r2SCAN on r2SCAN+rVV10 geometries gives a free-standing (101) film of 5 cation layers cut from tetragonal (P42/nmc) HfO2 (indexed on a 3.6 × 3.6 × 5.2 Å cell, with 3 H2O taken up on each face per 45 Å² cell) (remark: the same calculation in r2SCAN+rVV10 missed its lab check; the bare film is only metastable; it may have no barrier to the lower form; only metastable) an energy of adsorption on the initially bare film, per H2O (negative when energetically favoured) of -1.302 eV.